We ran HSE06 on MgN<sub>3</sub>O<sub>9</sub> (space group Cc) and found that its theoretical minimum direct band gap is 0.27 eV.
We ran HSE06 on mercury palladium sulfide (HgPdS<sub>2</sub>) (space group C2/c) and found that its theoretical minimum direct band gap is 2.44 eV, its theoretical band gap with SOC is 1.89 eV and its theoretical SOC-corrected minimum direct gap is 2.41 eV.
When InZnPS (space group R3m) is calculated with HSE06, the theoretical minimum direct band gap is 1.70 eV and the theoretical band gap with SOC is 1.67 eV.
When MoPt<sub>12</sub>Cu<sub>3</sub> intermetallic (space group P4/mmm) is calculated with r2SCAN, the minimum Pt–Cu interatomic distance is 2.71 Å, the closest Pt–Pt contact distance is 2.73 Å and the minimum Mo–Pt interatomic distance is 2.75 Å.